transition-state theory on rev-vdW-DF2//r2SCAN+rVV10 predicts that tricarbonyl(trimethylenemethane)ruthenium adsorbed on a full inhibitor layer of trimethoxy(propyl)silane (bound by Si(nPr)(OMe)3 → SiC5H13O2* + CH2O* + ½ H2; 2.0 per nm²), less one molecule per cell, on pristine W(110) (surface cell area 1.48 nm²) (remark: not checked against measurements; the adsorbed molecule has taken so much charge that it has all but reacted; the reference layer relaxed to a lower form; with estimated vibrations) has an Arrhenius activation energy of molecular desorption at 250 °C of 4.24 eV, a log10 k<sub>des</sub> (k<sub>des</sub> in s⁻¹) for desorption of the intact molecule at 150 °C of -30.2, a log10 k<sub>des</sub> (k<sub>des</sub> in s⁻¹) for desorption of the intact molecule at 250 °C of -20.5 and a log10 k<sub>des</sub> (k<sub>des</sub> in s⁻¹) for desorption of the intact molecule at 350 °C of -14.0. PBEsol + Boltzmann transport with electron-phonon scattering gives L12 ScRh<sub>3</sub> (remark: the same calculation in r2SCAN missed its lab check) a phonon contribution to the electrical resistivity at 295 K of 13.8 μΩ cm and a λ<sub>mfp</sub> at 295 K, from ρλ/ρ<sub>e</sub>-ph of 5.13 nm. HSE06 on r2SCAN geometries predicts that an O atom (bonded to 1 Ga and 3 Zn at 1.96 to 2.11 Å) in low-density a-InGaZnO<sub>4</sub> model with ρ = 5.53 g·cm⁻³ (no defects, quench #3) (remark: such values missed their lab check; a learned potential made the glass) has a ¹⁷O quadrupolar coupling constant C_Q of 1.86 MHz. ωB97M(2)//PBE0-D3(BJ) gives the gas-phase reaction BCl2(O2CH) → BHCl2 + CO2 (remark: not checked against measurements) an enthalpy change of the reaction at 298 K of 56.7 kJ/mol. ωB97X-D3(BJ) predicts that gaseous In(SiH2CH3)(CH3)2 has a μ of 0.75 D. LAK on r2SCAN geometries gives an O atom (bonded to 2 In and 2 Zn; 2.66 Å from the defect) at an O vacancy holding one H (charge -1; as H on metal; the missing O was bonded to 2 In and 2 Zn; nearest metals Zn at 1.8 Å, In at 2.0 Å, Zn at 2.3 Å, In at 2.7 Å and In at 3.7 Å) in In-Ga-Zn oxide (amorphous, 5:1:6 metal atomic ratio) (remark: such values missed their lab check; a learned potential made the glass; it may ionize in a larger cell; metals trap two of the electrons, and in HSE06 such forms are almost never as stable as charge +1) a ¹⁷O quadrupolar coupling constant C_Q of -2.51 MHz. ωB97X-D3(BJ) predicts that gaseous RhI⁻ (doublet, anion of: rhodium monoiodide) has an interatomic distance d(Rh-I) of 2.530 Å. rev-vdW-DF2//r2SCAN+rVV10 predicts that SiF2 adsorbed on hydroxylated α-Al2O3(0001), with 15.3 bridging OH per nm² (coverage 0.73 per nm², intact) (remark: not checked against measurements) has an adsorption energy E<sub>ads</sub> (negative = exothermic) of -1.27 eV. RPBE gives Sc_ad on Al/Sc-terminated L1_2-Al<sub>3</sub>Sc(211) (bulk-terminated, minimum-surface-energy termination) (remark: not checked against measurements; uses lower magnetic states in which it wasn't relaxed) an effective formation energy (stoichiometric bulk reference, 300 °C) of 1.29 eV. HSE predicts that an O vacancy in amorphous Ga2O3 (180-atom sample no. 4) (remark: a learned potential made the glass; not checked against measurements; corrected for the glass's own relaxation; a lower path may be missing) has a migration energy for long-range transport measured from the global-minimum site, charge state +2 of 1.62 eV. LAK on r2SCAN geometries gives an O atom (bonded to 1 In, 1 Ga and 1 Zn; 2.90 Å from the defect) at an O vacancy holding one H (charge +1; as H on metal; the missing O was bonded to 2 In and 2 Ga; nearest metals Ga at 2.1 Å, In at 2.2 Å, In at 2.2 Å, Ga at 2.4 Å and In at 3.5 Å) in amorphous In-Ga-Zn oxide (In:Ga:Zn = 3:2:1) (remark: such values missed their lab check; a learned potential made the glass) a ¹⁷O quadrupolar coupling constant C_Q of 4.30 MHz. rev-vdW-DF2//r2SCAN+rVV10 gives the removal of one surface atom as CuF2(g) on initially bare Cu(110), after adsorbing 8.4 F per nm² (0.72 nm² cell) (remark: not checked against measurements; an upper bound) a lowest removal energy found among the sites, with any ligands supplied by the surface of 3.20 eV.